| crystal | symmetry | case | functional | remark | result |
|---|---|---|---|---|---|
| MgC2 | - | (110) film, about 14 Å thick, with Si for the outermost C | HSEsol | - | electron affinity 3.63 eV |
| ordered GaP0.875As0.125 | P1 | As_P⁰ center (site 4 of 7), 32-atom cell, from the pure elements | HSE06 hybrid DFT | doubtful: it includes the strain energy of another functional's geometry | defect formation energy 0.17 eV |
| ordered CoSe1.75S0.25 | R3 | - | SCAN | doubtful: it includes the strain energy of another functional's geometry | energy of formation -0.27 eV/atom |
| HfZr2TiS2O6 | C2 | - | CAM-B3LYP | doubtful: it includes the strain energy of another functional's geometry | energy of mixing from HfZr2TiO8 and HfZr2TiS8 in the C222 structure 236.3 meV/atom |